DFT results

## Ag in I4/mmm, tetragonal
PBE+rVV10L results
remark: doubtful: it includes the strain energy of another functional's geometry
ΔE vs. FCC: 30.90 meV per atom